Simulation summary

crystal & symmetry & case & method & remark & result \\
\hline
VMo2C2 & R-3m & (11-20) surface, 10.3 Å film & r2SCAN & - & mean distance to the nearest neighbour 2.034 Å; distance between the film's outermost nuclei 9.105 Å; shortest distance between two atoms 1.944 Å \\
VSn & I4/mmm & (001) surface, 22.3 Å film & r2SCAN & - & mean distance to the nearest neighbour 2.689 Å; distance between the film's outermost nuclei 19.53 Å; shortest distance between two atoms 2.537 Å \\
NbGa & I41/amd & (101) surface, 10.7 Å film & r2SCAN & - & mean distance to the nearest neighbour 2.538 Å; distance between the film's outermost nuclei 9.784 Å; shortest distance between two atoms 2.386 Å \\
HfPt$_3$S$_8$ & C2/m & 2D form, 1 layer & HSE06+D3 & - & mean distance to the nearest neighbour 2.393 Å; height between the outermost atoms 2.741 Å; lattice constant a 6.993 Å \\
Sc5HfN4 & C2/m & (100) surface, 20.2 Å film & r2SCAN & - & mean distance to the nearest neighbour 2.211 Å; distance between the film's outermost nuclei 18.07 Å; shortest distance between two atoms 2.177 Å \\
ScAu & Pm-3m & (110) surface, 19.0 Å film & r2SCAN & doubtful: the cells may differ in a second way, such as a distortion that only some of them made, so their differences needn't come from the stated change & mean distance to the nearest neighbour 2.860 Å; shortest distance between two atoms 2.800 Å \\
Zr$_6$PdTe$_2$ (10$\bar{1}$0) surface & P$\bar{6}$2m & 13.3 Å film & r2SCAN & - & mean distance to the nearest neighbour 2.845 Å; distance between the film's outermost nuclei 11.55 Å; shortest distance between two atoms 2.634 Å \\
PdSeS & P3m1 & 2D form, 3 layers & r2SCAN+D3(BJ) & - & mean distance to the nearest neighbour 2.440 Å; height between the outermost atoms 12.40 Å; mean spacing of the layers 4.919 Å \\
TiCuSb (001) surface & I4/mmm & 13.4 Å film & r2SCAN & - & mean distance to the nearest neighbour 2.726 Å; distance between the film's outermost nuclei 11.04 Å; shortest distance between two atoms 2.704 Å \\
Ti$_2$NbIn (110) surface & Fm$\bar{3}$m & 4.6 Å film & r2SCAN & - & mean distance to the nearest neighbour 2.687 Å; distance between the film's outermost nuclei 3.291 Å; shortest distance between two atoms 2.605 Å \\
ordered Sb$_2$Se$_{0.5}$Te$_{2.5}$ (100) surface & Imm2 & 4.3 Å film & r2SCAN & - & mean distance to the nearest neighbour 2.723 Å; distance between the film's outermost nuclei 3.791 Å; shortest distance between two atoms 2.588 Å \\
MgPb$_3$S$_4$ (10$\bar{1}$0) surface & R$\bar{3}$m & 5.8 Å film & r2SCAN & - & mean distance to the nearest neighbour 2.585 Å; distance between the film's outermost nuclei 6.768 Å; shortest distance between two atoms 2.342 Å \\
LaIr$_4$B$_4$ (001) surface & P4$_2$/n & 7.9 Å film & r2SCAN & - & mean distance to the nearest neighbour 2.101 Å; distance between the film's outermost nuclei 6.353 Å; shortest distance between two atoms 1.864 Å \\
Tl$_2$CdGeS$_4$ (001) surface & I$\bar{4}$2m & 9.7 Å film & r2SCAN & - & mean distance to the nearest neighbour 2.505 Å; distance between the film's outermost nuclei 9.165 Å; shortest distance between two atoms 2.191 Å \\
ZrW4Mo5 & P4/mmm & (110) surface, 6.7 Å film & r2SCAN & - & mean distance to the nearest neighbour 2.673 Å; distance between the film's outermost nuclei 4.828 Å; shortest distance between two atoms 2.618 Å \\
Y$_8$Al (110) surface & I4/mmm & 7.4 Å film & r2SCAN & - & mean distance to the nearest neighbour 3.294 Å; distance between the film's outermost nuclei 4.631 Å; shortest distance between two atoms 3.283 Å \\
ordered In$_{0.5}$Sc$_{0.5}$N (010) surface & Pmc2$_1$ & 6.1 Å film & r2SCAN & - & mean distance to the nearest neighbour 2.053 Å; distance between the film's outermost nuclei 3.954 Å; shortest distance between two atoms 2.036 Å \\
V$_{11}$Ir (001) surface & Immm & 12.5 Å film & r2SCAN & - & mean distance to the nearest neighbour 2.508 Å; distance between the film's outermost nuclei 10.39 Å; shortest distance between two atoms 2.451 Å \\
SnGe$_2$SeTe$_2$ (010) surface & Cm & 8.3 Å film & PBEsol & - & mean distance to the nearest neighbour 2.767 Å; distance between the film's outermost nuclei 6.671 Å; shortest distance between two atoms 2.629 Å \\
Zr$_3$Ti$_2$Zn & - & slab model of the (110) surface, about 9 Å thick, with Hf for the outermost Ti & PBEsol & - & mean distance to the nearest neighbour 2.893 Å; height between the outermost atoms 6.517 Å; distance from a replaced site to the nearest atom of the rest of the film 2.915 Å \\
Mg$_2$Hf$_2$Ti (110) surface & I4/mmm & 8.5 Å film & r2SCAN & - & mean distance to the nearest neighbour 2.921 Å; distance between the film's outermost nuclei 6.600 Å; shortest distance between two atoms 2.793 Å \\
Ti$_4$IrCu (110) surface & P4/mmm & 6.4 Å film & r2SCAN & - & mean distance to the nearest neighbour 2.580 Å; distance between the film's outermost nuclei 4.415 Å; shortest distance between two atoms 2.568 Å \\
Mg$_2$PdAl (0001) surface & P6$_3$/mmc & 17.2 Å film & r2SCAN & - & mean distance to the nearest neighbour 2.689 Å; distance between the film's outermost nuclei 15.67 Å; shortest distance between two atoms 2.533 Å \\
Hf$_3$CoGe$_2$ (100) surface & Pnma & 15.8 Å film & r2SCAN & - & mean distance to the nearest neighbour 2.506 Å; distance between the film's outermost nuclei 15.66 Å; shortest distance between two atoms 2.359 Å \\